Simulation summary

rhombohedral ordered Mg0.75Zn0.25Ge2 (R-3m)
functional: vdW-DF2
electronic density of states near the Fermi level (within about 0.4 eV): 0.281 states/eV per atom

monoclinic CdHgMg2Te5Zn (Cm)
functional: DFT (PBEsol)
bulk modulus K: 40 GPa